Simulation summary

crystal	system	method	remark	result
freestanding ZrO₂ membrane with (001) faces and 6 cation layers, derived from the polar oIII polymorph (Pca2_1)	polar axis along c, NH substituted for O, 1 per face per 27 Å² cell, face polarity as cut	r2SCAN+rVV10	not checked against measurements; the film left that phase as it relaxed, and what it became depends on the search; rough, as the bare film leaves this phase	reaction energy ΔE per replacement of O with NH on the pristine film, consuming NH₃ and releasing H₂O (negative if favourable) 0.863 eV
a free-standing (001) film of 6 cation layers cut from polar orthorhombic (Pca21) HfO2	polar axis c, 1×2 cell, with 2 × (OH⁻ added on the positive face and H⁺ added on the negative face) per 52 Å² cell	HSE06 on r2SCAN+rVV10 geometries	not checked against measurements; rough, as the bare film leaves this phase	E(products) − E(reactants) per pair of charges put on the faces when the bare slab takes up H₂O -0.633 eV
freestanding Hf₀.₅Zr₀.₅O₂ membrane with (111) faces and 8 cation layers, derived from the polar oIII polymorph (Pca2_1)	polar along c, Hf and Zr ordered in alternate layers, after adsorption of 4 H₂O on each face of the 45 Å² cell	r2SCAN on r2SCAN+rVV10 geometries	the same calculation in r2SCAN+rVV10 missed its lab check; includes the effect of the field from its faces' net charge	adsorption energy per H₂O relative to the bare film (negative if favorable) -1.155 eV